DFT results

compound & case & functional & remark & photon energy at which the O K-edge absorption cross section first reaches 0.25 Mb [eV] & O K-edge XAS centroid (528–548 eV) [eV] & E_peak (O K-edge XAS, peak 1 of 3) [eV] & O K-edge XAS peak position (peak 2 of 3) [eV] & O K-edge absorption peak energy (3rd of 3 peaks) [eV] \\
\hline
amorphous InGaZnO4 quenched at 270 K/ps & O atom (neighbours Ga at 1.86 Å (which has 5 O), Ga at 1.87 Å (3 O), Zn at 1.95 Å (5 O); 3.23 Å from the defect) at an O vacancy (charge 0; the missing O was bonded to 1 In, 2 Ga and 1 Zn; nearest metals Ga at 1.5 Å, Zn at 1.7 Å, Ga at 2.4 Å, In at 2.5 Å and In at 3.5 Å), 1 eV broadening, energies calibrated against the measured ZnO peak & LAK with a full core hole on r²SCAN geometries & such values missed their lab check; a learned potential made the glass & 532.34 & 538.69 & 535.3 & 539.5 & 542.0 \\